According to GAM, ordered Ta0.5Nb0.5As2 [Cm] (-1.5% uniaxial deformation along [001]) has an energy relative to the unstrained cell of 3.118 meV/atom and a uniaxial stress, positive in tension of -3.391 GPa.